DFT results

Task: estimate the r2SCAN meta-GGA result for PtSr3 (space group No. 182).
Answer: calculated band gap 0.0 eV

Task: estimate the r2SCANh result for Ca7HgIn16O32 (space group No. 215) (non-spin-polarized).
Answer: calculated band gap 3.1 eV

Task: estimate the G0W0 from r2SCAN, before the exciton result for Ba2HfO4 (space group I4/mmm).
Answer: calculated band gap by G0W0, before the exciton 5.33 eV

Q: What does r2SCAN meta-GGA give for GeO5SrZr (space group No. 15)?
A: The energy of formation is -3.0 eV/atom.

Task: estimate the the study of a defect (r2SCAN+rVV10, against HSE06's band edges) result for a zinc interstitial defect in BaBi2O4 (space group No. 12).
Answer: defect's formation energy in mid-gap, under the growth that favours it 0.72 eV and interstitial's formation energy in mid-gap, from its element -0.32 eV

Task: estimate the r2SCAN meta-GGA result for trirutile-type nickel tantalate.
Answer: shear modulus 95 GPa and Young's modulus 247 GPa

Task: estimate the r2SCAN+rVV10 result for Cl6IrNi (space group No. 163).
Answer: bulk modulus 28 GPa

Task: estimate the r2SCAN+rVV10 result for cubic perovskite strontium stannate.
Answer: shear modulus 104 GPa and Young's modulus 260 GPa